DFT results

A Va_Si-C_Si pair in quartz (SiO₂) in P3₂21, No. 154 (charge 0, C1 symmetry, local vibrational mode: the 5th highest of 5, in a phonon gap) was studied in r2SCAN (remark: its lab check passed, but had no case like this; may depend on the cell's size and k-points; may lie within the host's longitudinal optical band), where its harmonic wavenumber equals 888 cm-1 and its harmonic wavenumber (¹⁸O in place of ¹⁶O at the defect's O) equals 885 cm-1.
The band of the rock of NH2 bonded to Si (one mode per cell) at the reacting site after the step NH3(g) → NH2* + H* (at the two atoms of one dimer (bare Si and bare Si)) on clean (2 × 1) Si(001) surface (2.4 nm² surface cell) was studied in PBEsol (remark: the product may have lower forms), where its harmonic wavenumber equals 785 cm-1.